Computed values

When the third transition state in the aqueous cleavage of the B-N bond of B(OH)2-NHB(NH2)2 (a cluster model of boron nitride) by HF2⁻ (3 further explicit waters, etchant at 1 mol/L, associative path; at this point: B-N breaks) is calculated with B3LYP-D4/C-PCM, the B-N distance (bond to the leaving group) is 2.300 Å and the magnitude of the imaginary frequency is 167 cm-1.